Calculated properties

DFT (PBEsol) run on TiMoPtNi (space group Pmmm), on the lattice of VMoPtNi finished: magnetization M = 0.00 Bohr magnetons per atom
r2SCAN+rVV10 run on trigonal VTe₂ (space group P3̄m1) finished: magnetization M = 0.44 Bohr magnetons per atom
DFT (r2SCAN) run on cubic double perovskite Sr₂MnTeO₆ (remark: not the ground state) finished: magnetization M = 0.50 Bohr magnetons per atom
rVV10 run on rhombohedral NiVF₆ (space group R3̄) (remark: not the ground state) finished: magnetization M = 0.38 Bohr magnetons per atom
DFT (PBEsol) run on tetragonal CoPd₂Al₃ (space group P4/mmm) finished: magnetization M = 0.06 Bohr magnetons per atom
r2SCAN+SOC run on TaCo2Al (space group Fm-3m), -2.25% biaxial strain in the (001) plane, other dimensions held finished: magnetization M = 0.50 Bohr magnetons per atom; vs measured: unstrained TaCo2Al (L2_1, Fm-3m): saturation moment per atom 0.375 μB
DFT (r2SCAN) run on orthorhombic IrPdO₄ (space group Cmmm) finished: magnetization M = 0.20 Bohr magnetons per atom
DFT (PBEsol) run on cubic MnGa₄ (space group Im3̄m), at 4 GPa finished: magnetization M = 0.00 Bohr magnetons per atom
PBEsol+SOC run on trigonal TiMn₂O₆ (space group P3̄1m) (remark: not the ground state) finished: magnetization M = 0.67 Bohr magnetons per atom
hybrid DFT (HSE06) run on NbFeCoSi (space group F-43m) finished: magnetization M = 0.50 Bohr magnetons per atom
r2SCAN0 run on trigonal SrMn₂Cl₆ (space group P3̄1m) finished: magnetization M = 1.11 Bohr magnetons per atom
hybrid DFT (HSE06) run on tetragonal AgCr₂BiF₈ (space group I422) finished: magnetization M = 0.67 Bohr magnetons per atom
hybrid DFT (HSE06) run on monoclinic HfMnAu₄ (space group C2/m), +4.5% shear strain between [010] and [100] finished: magnetization M = 0.77 Bohr magnetons per atom
hybrid DFT (HSE06) run on tetragonal Rb₂CrBr₄ (space group I4/mmm), on the lattice of Rb2CrCl4 finished: magnetization M = 0.57 Bohr magnetons per atom
mBEEF run on AlFeO3 (space group Amm2) (remark: not the ground state) finished: magnetization M = 1.00 Bohr magnetons per atom; vs measured: AlFeO3 (orthorhombic, Pna21): saturation moment per atom 0.08 μB (powder, approximate, spontaneous magnetization per Fe)
DFT (r2SCAN) run on CoAu5 (space group Cmmm) (remark: not the ground state) finished: magnetization M = 0.33 Bohr magnetons per atom
DFT (r2SCAN) run on orthorhombic Co₃Al₂Ge (space group Cmmm), on the lattice of Co3Ga2Ge finished: magnetization M = 0.28 Bohr magnetons per atom
DFT (r2SCAN) run on tetragonal HfCoNiIn (space group I4̄m2) finished: magnetization M = 0.49 Bohr magnetons per atom
SOGGA run on MnCoNi10 (space group C2/m) finished: magnetization M = 0.91 Bohr magnetons per atom
DFT (r2SCAN) run on monoclinic Ni₃NCl₂I (space group Pm) (remark: doubtful) finished: magnetization M = 0.00 Bohr magnetons per atom
AM05+SOC run on monoclinic MgVO₂ (space group C2/m), +2% uniaxial strain along [100] finished: magnetization M = 0.00 Bohr magnetons per atom
AM05 run on trigonal HfFeS₂ (space group P3̄1m) (remark: not the ground state) finished: magnetization M = 0.60 Bohr magnetons per atom
DFT (r2SCAN) run on cubic IrNi (space group Pm3̄m), on the lattice of IrAl finished: magnetization M = 0.00 Bohr magnetons per atom
r2SCAN+SOC run on NaMoCl6 (space group R-3), +3% uniaxial strain along [0001] finished: magnetization M = 0.12 Bohr magnetons per atom
MS0 run on BaNi2Pb2O7 (space group I4/mmm) (remark: not the ground state) finished: magnetization M = 0.11 Bohr magnetons per atom
HISS run on Y2VFeO2Se4 (space group C2/m) (remark: doubtful: the cell isn't fully relaxed) finished: magnetization M = 0.30 Bohr magnetons per atom
DFT-LDA run on orthorhombic Cs₂VI₃F (space group Immm) finished: magnetization M = 0.43 Bohr magnetons per atom
PBEsol+SOC run on rhombohedral Ni₅Pd (space group R32) finished: magnetization M = 0.59 Bohr magnetons per atom
MVS run on cubic FeNbF₆ (space group Fm3̄m) finished: magnetization M = 0.38 Bohr magnetons per atom
TASK run on tetragonal Sc₃CoAu₂ (space group P4/mmm) finished: magnetization M = 0.07 Bohr magnetons per atom
AM05+SOC run on tetragonal Co₂PtNi (space group I4/mmm), -2% biaxial strain in the (100) plane finished: magnetization M = 1.14 Bohr magnetons per atom
DFT (PBEsol) run on tetragonal Mn₂Fe₂Ni (space group I4mm), +1% uniaxial strain along [001] (remark: doubtful) finished: magnetization M = 0.85 Bohr magnetons per atom